Crystal, Symmetry, Theory, Remark, Incompressibility [GPa]
In5GaP2Bi4, C2, GGA-PBEsol, -, 44
HfPdIn2, "P4/mmm, No. 123", rev-vdW-DF2, -, 110
Ti2ZnAl3, P63/mmc, GGA-PBEsol, -, 120
TaVCrRu, "P4mm, No. 99", HSE, -, 266
AgBrCl, "P2_1/m, No. 11", HSE06+D3(BJ), -, 24
Zr2VFe3, "R-3m, No. 166", MACE-MPA-0 (machine-learned potential), -, 166
BaFe2C2, "I4/mmm, No. 139", HSE, -, 134
Ca2AgPtIn4, "Amm2, No. 38", GGA-PBEsol, -, 67
SrSbAsO6, "P312, No. 149", GGA-PBEsol, -, 107
ZrNbGa2Sb2, "P4mm, No. 99", HSE, -, 109
Li2SiSSe2, Cmc21, GGA-PBEsol, -, 34
Si4GeSn3, Cmm2, GFN1-xTB (tight binding), doubtful: this method may have relaxed the cell to another structure than the given one, 68
Ge3C, Imm2, r²SCAN, -, 105
Ta2Si, "I4/mcm, No. 140", PET-OMAD-S (machine-learned potential), -, 192
RbAsS2, Cc, SevenNet-0 (machine-learned potential), -, 10
Na2SrPbI6, R3, PET-OMat-S (machine-learned potential), -, 14